First-principles data

| formula | symmetry | case | method | theoretical electronic band gap [eV] | experiment |
|---|---|---|---|---|---|
| Cd2Mg2STe3 | Cm | - | BEEF-vdW | 1.2 | - |
| GaTlPAs | R3m | - | HSE06 | 0.0 | - |
| AuCs4HCl2 | P2/m | +1.5% uniaxial strain parallel to [010] | DD-RSH-CAM | 4.9 | - |
| InN | F-43m | -4.5% (110) biaxial strain | HSE12s | 0.7 | unstrained InN (zincblende, F-43m): band gap = 0.61 eV (direct) |